Calculated properties

Mg3CdS4 (P-43m, no. 215) by r²SCAN → lattice thermal conductivity along the most conductive direction at 300 K (BTE, r2SCAN) 12.86 W/m·K
β-GaAlO3, temperature: 300 by r²SCAN → lattice thermal conductivity along the most conductive direction at 300 K (BTE, r2SCAN) 36.11 W/m·K, direction-averaged phonon thermal conductivity of the isotopically pure crystal at 300 K from the Boltzmann transport equation with r2SCAN 26.75 W/m·K, four-phonon contribution to the total scattering rate of heat-carrying phonons at 300 K (BTE, r2SCAN) 2.9 %, thermal-conductivity-weighted median phonon mean free path at 300 K from r2SCAN BTE calculations 74.3 nm, r2SCAN-BTE κl ∥ a at 300 K 19.45 W/m·K, κL along b at 300 K (r2SCAN, phonon BTE) 36.11 W/m·K
Cu4TiTe4 (P-43m, no. 215), temperature: 300 by r²SCAN → lattice thermal conductivity along the most conductive direction at 300 K (BTE, r2SCAN) 5.03 W/m·K, direction-averaged phonon thermal conductivity of the isotopically pure crystal at 300 K from the Boltzmann transport equation with r2SCAN 5.07 W/m·K, four-phonon contribution to the total scattering rate of heat-carrying phonons at 300 K (BTE, r2SCAN) 12.1 %, thermal-conductivity-weighted median phonon mean free path at 300 K from r2SCAN BTE calculations 137.9 nm, r2SCAN-BTE κl ∥ a at 300 K 5.03 W/m·K, κL along b at 300 K (r2SCAN, phonon BTE) 5.03 W/m·K
ZnInAsTe (R3m) by r²SCAN+rVV10 → lattice thermal conductivity along the most conductive direction at 300 K (BTE, r2SCAN) 13.23 W/m·K
Sn2Te5 (C2/m), temperature: 300 by r²SCAN (remark: without scattering by electrons) → lattice thermal conductivity along the most conductive direction at 300 K (BTE, r2SCAN) 1.11 W/m·K, direction-averaged phonon thermal conductivity of the isotopically pure crystal at 300 K from the Boltzmann transport equation with r2SCAN 0.82 W/m·K, r2SCAN-BTE κl ∥ a at 300 K 0.68 W/m·K, κL along b at 300 K (r2SCAN, phonon BTE) 1.11 W/m·K, c-axis lattice thermal conductivity at 300 K from the Boltzmann transport equation with r2SCAN 0.62 W/m·K
InGeSe3 (P-31m) by r²SCAN+rVV10 → lattice thermal conductivity along the most conductive direction at 300 K (BTE, r2SCAN) 4.56 W/m·K
RbMoSbO6 (Ima2, no. 46) by r²SCAN → lattice thermal conductivity along the most conductive direction at 300 K (BTE, r2SCAN) 2.43 W/m·K
InV2O5 (C2/c, no. 15), temperature: 300, grain: 50 by r²SCAN (remark: without scattering by electrons or spins) → lattice thermal conductivity along the most conductive direction at 300 K (BTE, r2SCAN) 7.31 W/m·K, direction-averaged phonon thermal conductivity of the isotopically pure crystal at 300 K from the Boltzmann transport equation with r2SCAN 6.74 W/m·K, r2SCAN-BTE κl ∥ a at 300 K 5.89 W/m·K, κL along b at 300 K (r2SCAN, phonon BTE) 7.05 W/m·K, c-axis lattice thermal conductivity at 300 K from the Boltzmann transport equation with r2SCAN 7.28 W/m·K
orthorhombic diarsenic pentoxide by r²SCAN+rVV10 → lattice thermal conductivity along the most conductive direction at 300 K (BTE, r2SCAN) 9.44 W/m·K
cubic antiperovskite Na3OI by r²SCAN → lattice thermal conductivity along the most conductive direction at 300 K (BTE, r2SCAN) 2.33 W/m·K
BeCdGe2P4 (I-4) by r²SCAN → lattice thermal conductivity along the most conductive direction at 300 K (BTE, r2SCAN) 21.34 W/m·K
Mg2ZnO3 (P-3m1, no. 164) by r²SCAN → lattice thermal conductivity along the most conductive direction at 300 K (BTE, r2SCAN) 14.30 W/m·K, r2SCAN isotope effect P = (κ_pure − κ_nat)/κ_nat on the lattice thermal conductivity at 300 K 3.72 %
chalcopyrite BeSnP2 by r²SCAN → lattice thermal conductivity along the most conductive direction at 300 K (BTE, r2SCAN) 36.95 W/m·K
MgBe2Te3 (Cmc2_1, no. 36), temperature: 300 by r²SCAN → lattice thermal conductivity along the most conductive direction at 300 K (BTE, r2SCAN) 18.33 W/m·K, direction-averaged phonon thermal conductivity of the isotopically pure crystal at 300 K from the Boltzmann transport equation with r2SCAN 20.22 W/m·K, four-phonon contribution to the total scattering rate of heat-carrying phonons at 300 K (BTE, r2SCAN) 11.9 %, thermal-conductivity-weighted median phonon mean free path at 300 K from r2SCAN BTE calculations 123.9 nm, r2SCAN-BTE κl ∥ a at 300 K 15.33 W/m·K, κL along b at 300 K (r2SCAN, phonon BTE) 17.13 W/m·K
NaAgGa2O4 (Pc), temperature: 300 by r²SCAN → lattice thermal conductivity along the most conductive direction at 300 K (BTE, r2SCAN) 3.33 W/m·K, direction-averaged phonon thermal conductivity of the isotopically pure crystal at 300 K from the Boltzmann transport equation with r2SCAN 3.05 W/m·K, four-phonon contribution to the total scattering rate of heat-carrying phonons at 300 K (BTE, r2SCAN) 14.7 %, thermal-conductivity-weighted median phonon mean free path at 300 K from r2SCAN BTE calculations 44.5 nm, r2SCAN-BTE κl ∥ a at 300 K 3.21 W/m·K, κL along b at 300 K (r2SCAN, phonon BTE) 2.68 W/m·K
Hg2GeSiP4 (I-4, no. 82) by r²SCAN → lattice thermal conductivity along the most conductive direction at 300 K (BTE, r2SCAN) 2.70 W/m·K
LaErO3 (Pnma, no. 62) by r²SCAN → lattice thermal conductivity along the most conductive direction at 300 K (BTE, r2SCAN) 2.29 W/m·K
LiVCl4 (P2/c, no. 13), temperature: 300 by r²SCAN+rVV10 (remark: without scattering by spins) → lattice thermal conductivity along the most conductive direction at 300 K (BTE, r2SCAN) 4.33 W/m·K, direction-averaged phonon thermal conductivity of the isotopically pure crystal at 300 K from the Boltzmann transport equation with r2SCAN 2.66 W/m·K, r2SCAN-BTE κl ∥ a at 300 K 1.30 W/m·K, κL along b at 300 K (r2SCAN, phonon BTE) 2.69 W/m·K, c-axis lattice thermal conductivity at 300 K from the Boltzmann transport equation with r2SCAN 4.33 W/m·K
Be5Te3Se2 (C2, no. 5), temperature: 300 by r²SCAN → lattice thermal conductivity along the most conductive direction at 300 K (BTE, r2SCAN) 37.69 W/m·K, direction-averaged phonon thermal conductivity of the isotopically pure crystal at 300 K from the Boltzmann transport equation with r2SCAN 50.14 W/m·K, four-phonon contribution to the total scattering rate of heat-carrying phonons at 300 K (BTE, r2SCAN) 5.4 %, thermal-conductivity-weighted median phonon mean free path at 300 K from r2SCAN BTE calculations 187.8 nm, r2SCAN-BTE κl ∥ a at 300 K 34.76 W/m·K, κL along b at 300 K (r2SCAN, phonon BTE) 33.80 W/m·K
zinc-blende GaP (F-43m), temperature: 300, grain: 1 by r²SCAN → lattice thermal conductivity along the most conductive direction at 300 K (BTE, r2SCAN) 102.07 W/m·K, direction-averaged phonon thermal conductivity of the isotopically pure crystal at 300 K from the Boltzmann transport equation with r2SCAN 112.97 W/m·K, four-phonon contribution to the total scattering rate of heat-carrying phonons at 300 K (BTE, r2SCAN) 14.8 %, thermal-conductivity-weighted median phonon mean free path at 300 K from r2SCAN BTE calculations 730.7 nm, r2SCAN-BTE κl ∥ a at 300 K 102.07 W/m·K, κL along b at 300 K (r2SCAN, phonon BTE) 102.07 W/m·K [experiment: thermal conductivity = 0.77 W/(cm K), or 77 W/(m K) (300 K, n-type)]
MgHgSi2As4 (I-4, no. 82) by r²SCAN → lattice thermal conductivity along the most conductive direction at 300 K (BTE, r2SCAN) 3.85 W/m·K, κL/κL,bulk for a grain size of 50 nm (r2SCAN, 300 K) 46.6 %
Mg3TeSe2 (Cc, no. 9) by r²SCAN+rVV10 → lattice thermal conductivity along the most conductive direction at 300 K (BTE, r2SCAN) 10.27 W/m·K
Ca3Al2N4 (C2/c, no. 15) by r²SCAN → lattice thermal conductivity along the most conductive direction at 300 K (BTE, r2SCAN) 6.71 W/m·K
CdIn4As4Se (R3m, no. 160) by r²SCAN+rVV10 → lattice thermal conductivity along the most conductive direction at 300 K (BTE, r2SCAN) 10.49 W/m·K